First-principles data

1. melt-quenched amorphous InGaZnO4 (quench rate 3 K/ps), Ga atom (with a share of the trapped electrons; neighbours O at 1.88 and 1.88 Å; nearest metal Zn at 2.49 Å; 1.68 Å from the defect) at an O vacancy (charge 0; the missing O was bonded to 1 In, 1 Ga and 2 Zn; nearest metals Ga at 1.7 Å, Zn at 1.7 Å, In at 2.6 Å, Zn at 2.8 Å and Ga at 3.7 Å): DFT (r2SCAN) (remark: not checked against measurements; a learned potential made the glass; with the core hole its sign may differ) initial-state Ga 1s binding-energy shift (relative to its element's mean in the defect-free film) 0.43 eV, initial-state Ga 1s binding-energy shift (relative to the same atom without the defect) -0.22 eV
2. a-Ga2O3, Ga atom (bonded to 6 O; 2.98 Å from the defect) at interstitial H (charge -1; as H on metal; nearest metals Ga at 1.5 Å, Ga at 2.9 Å, Ga at 2.9 Å, Ga at 3.0 Å and Ga at 3.3 Å): DFT (r2SCAN) (remark: not checked against measurements; a learned potential made the glass; usually not the lowest form at this charge; without the cell's charged background, about 0.2 eV higher per unit of positive charge; with the core hole its sign may differ) initial-state Ga 1s binding-energy shift (relative to its element's mean in the defect-free film) -0.46 eV, initial-state Ga 1s binding-energy shift (relative to the same atom without the defect) 0.06 eV
3. amorphous indium gallium zinc oxide with an atomic ratio of In:Ga:Zn = 1:3:2, Ga atom (neighbours O at 1.81, 1.81, 1.85 and 1.94 Å; nearest metal Ga at 2.99 Å; 1.97 Å from the defect) at an O vacancy (charge +2; the missing O was bonded to 2 In and 1 Ga; nearest metals Ga at 2.0 Å, Ga at 2.4 Å, In at 2.4 Å, In at 3.0 Å and Ga at 3.0 Å): DFT (r2SCAN) (remark: not checked against measurements; a learned potential made the glass; includes a lasting rearrangement of the glass; without the cell's charged background, about 0.2 eV higher per unit of positive charge; with the core hole its sign may differ) initial-state Ga 1s binding-energy shift (relative to its element's mean in the defect-free film) 0.66 eV, initial-state Ga 1s binding-energy shift (relative to the same atom without the defect) 0.45 eV
4. amorphous indium gallium zinc oxide with an atomic ratio of In:Ga:Zn = 2:1:2, Ga atom (with a share of the trapped electrons; neighbours O at 1.91, 1.96 and 1.99 Å; nearest metal Ga at 2.54 Å; 1.62 Å from the defect) at an O vacancy (charge 0; the missing O was bonded to 1 In and 2 Ga; nearest metals Ga at 1.6 Å, Ga at 1.6 Å, In at 2.7 Å, Ga at 3.2 Å and Zn at 3.3 Å): DFT (r2SCAN) (remark: not checked against measurements; a learned potential made the glass; with the core hole its sign may differ) initial-state Ga 1s binding-energy shift (relative to its element's mean in the defect-free film) 0.54 eV, initial-state Ga 1s binding-energy shift (relative to the same atom without the defect) 0.20 eV